First-principles data

We ran r²SCAN on BaIn3Ga (space group Cmcm) and found that its per-atom electron population of the occupied Ga(4s) states is 1.1, its DOS-weighted average of E − EF over occupied Ga 4s states is -6.60 eV, its per-atom electron population of the occupied Ga(4p) states is 2.4 and its DOS-weighted average of E − EF over occupied Ga 4p states is -2.92 eV.
We ran r2SCAN+rVV10 on Y5CTe4 (space group I4) and found that its per-atom electron population of the occupied Y(4d) states is 2.1, its per-atom electron population of the occupied C(2p) states is 3.3, its DOS-weighted average of E − EF over occupied C 2p states is -2.53 eV, its per-atom electron population of the occupied Te(5s) states is 1.6, its DOS-weighted average of E − EF over occupied Te 5s states is -12.62 eV and its per-atom electron population of the occupied Te(5p) states is 4.5.
When Y6SnSb2Te3 (space group C2/m) is calculated with r2SCAN+rVV10, the per-atom electron population of the occupied Te(5p) states is 4.6 and the DOS-weighted average of E − EF over occupied Te 5p states is -4.28 eV.
We ran r2SCAN+rVV10 on KS3SiTl (space group C2/m, #12) and found that its per-atom electron population of the occupied S(3p) states is 4.7 and its S 3p-band center vs. VBM (occupied states) is -2.23 eV.
When MgNbO6Pt (space group P4_2nm, #102) is calculated with r²SCAN, the per-atom electron population of the occupied Pt(5d) states is 7.3, the DOS-weighted average of E − EF over occupied Pt 5d states is -4.37 eV, the per-atom electron population of the occupied Nb(4d) states is 2.5, the DOS-weighted average of E − EF over occupied Nb 4d states is -4.24 eV, the per-atom electron population of the occupied O(2p) states is 4.9 and the DOS-weighted average of E − EF over occupied O 2p states is -3.17 eV.
When Ni9Cu2Ga (space group P4/mmm) is calculated with r²SCAN, the per-atom electron population of the occupied Ga(4p) states is 2.6 and the DOS-weighted average of E − EF over occupied Ga 4p states is -4.39 eV.
When Bi2CaIn4 (space group P2_1/c, #14) is calculated with r2SCAN+rVV10, the per-atom electron population of the occupied In(5s) states is 1.3, the DOS-weighted average of E − EF over occupied In 5s states is -5.05 eV, the per-atom electron population of the occupied In(5p) states is 1.9, the DOS-weighted average of E − EF over occupied In 5p states is -3.06 eV, the per-atom electron population of the occupied Bi(6s) states is 1.8 and the DOS-weighted average of E − EF over occupied Bi 6s states is -10.85 eV.
We ran r²SCAN on Y3Ni7B2 (space group P63/mmc) and found that its per-atom electron population of the occupied Y(4d) states is 2.3, its DOS-weighted average of E − EF over occupied Y 4d states is -2.71 eV, its per-atom electron population of the occupied Ni(3d) states is 8.8, its DOS-weighted average of E − EF over occupied Ni 3d states is -2.39 eV, its per-atom electron population of the occupied B(2p) states is 2.7 and its DOS-weighted average of E − EF over occupied B 2p states is -4.43 eV.
When In5Sn2 (space group C2/m, #12) is calculated with r²SCAN, the per-atom electron population of the occupied Sn(5p) states is 2.3 and the DOS-weighted average of E − EF over occupied Sn 5p states is -3.01 eV.
We ran r²SCAN on MnInZrSe3 (space group Cmcm) and found that its per-atom electron population of the occupied Se(4p) states is 4.6 and its DOS-weighted average of E − EF over occupied Se 4p states is -3.90 eV.
When Er3Pd8Sb4 (space group Fm-3m, #225) is calculated with r²SCAN, the per-atom electron population of the occupied Er(5d) states is 2.1, the DOS-weighted average of E − EF over occupied Er 5d states is -2.90 eV, the per-atom electron population of the occupied Pd(4d) states is 9.4, the DOS-weighted average of E − EF over occupied Pd 4d states is -3.21 eV, the per-atom electron population of the occupied Sb(5s) states is 1.5 and the DOS-weighted average of E − EF over occupied Sb 5s states is -10.46 eV.
When Cu4Ga2La3 (space group C2/m, #12) is calculated with r²SCAN, the per-atom electron population of the occupied La(5d) states is 2.3, the DOS-weighted average of E − EF over occupied La 5d states is -2.15 eV, the per-atom electron population of the occupied La(4f) states is 0.2, the DOS-weighted average of E − EF over occupied La 4f states is -1.53 eV, the per-atom electron population of the occupied Cu(3d) states is 9.7 and the DOS-weighted average of E − EF over occupied Cu 3d states is -3.14 eV.
When Ag9La11Ni4 (space group Cmmm, #65) is calculated with r²SCAN, the per-atom electron population of the occupied La(5d) states is 2.4, the DOS-weighted average of E − EF over occupied La 5d states is -1.80 eV, the per-atom electron population of the occupied La(4f) states is 0.2, the DOS-weighted average of E − EF over occupied La 4f states is -1.53 eV, the per-atom electron population of the occupied Ni(3d) states is 8.9 and the DOS-weighted average of E − EF over occupied Ni 3d states is -1.85 eV.
We ran r²SCAN on Sc2Ru3Ga5 (space group C2/c) and found that its per-atom electron population of the occupied Ga(4p) states is 2.1 and its DOS-weighted average of E − EF over occupied Ga 4p states is -3.40 eV.
We ran r2SCAN+rVV10 on Br8HgK3Rb3 (space group R-3m, #166) and found that its per-atom electron population of the occupied Rb(4p) states is 6.0, its Rb 4p-band center vs. VBM (occupied states) is -9.15 eV, its per-atom electron population of the occupied K(3p) states is 6.0, its K 3p-band center vs. VBM (occupied states) is -11.81 eV, its per-atom electron population of the occupied Hg(5d) states is 10 and its Hg 5d-band center vs. VBM (occupied states) is -5.04 eV.
We ran r2SCAN+U+rVV10 on Br6CrRb4 (space group P4/mnc, #128) and found that its per-atom electron population of the occupied Rb(4p) states is 6.0, its Rb 4p-band center vs. VBM (occupied states) is -10.63 eV, its per-atom electron population of the occupied Cr(3d) states is 4.6, its Cr 3d-band center vs. VBM (occupied states) is -1.81 eV, its per-atom electron population of the occupied Br(4p) states is 5.7 and its Br 4p-band center vs. VBM (occupied states) is -2.54 eV.